{"formula": "initially bare 4H-SiC(11-20), after adsorbing 3.7 O per nm²", "case": "1.07 nm² cell", "xc": "r²SCAN+rVV10", "remark": "a lower structure may exist; a rebuilt layer, which a real surface needn't reach; this method missed its lab check on level shifts", "valence-band maximum (VBM) of the upper half-slab on the absolute vacuum scale [eV]": -5.73, "LUMO level of the upper half of the slab relative to vacuum [eV]": -4.11}
{"formula": "hydroxylated α-cristobalite SiO2(101) (single silanols, 4.9 OH/nm²)", "case": "band of the O-H stretch of hydrogen-bonded OH bonded to Si (2 modes per cell) at the reacting site before the step Hf-O-H* + AlMe3 → Hf-O-AlMe2* + CH4 (earlier: HfCl4 binds at O-H and loses Cl as HCl, then H2O replaces the grafted group's Cl with OH, releasing HCl (three times)), in-plane cell area of 1.6 nm²", "xc": "rev-vdW-DF2", "remark": "such values missed their lab check in r2SCAN+rVV10", "intensity-weighted mean harmonic frequency [1/cm]": 3206}